Calculated properties

Task: estimate the GGA-PBEsol result for a perovskite CaTiO$_{3}$/CaHfO$_{3}$ (110) superlattice (alternating 1 and 1 cation planes, zero stress) (remark: not checked against measurements).
Answer: formation energy relative to 0.5 perovskite CaTiO$_{3}$ + 0.5 perovskite CaHfO$_{3}$ 74.8 meV per formula unit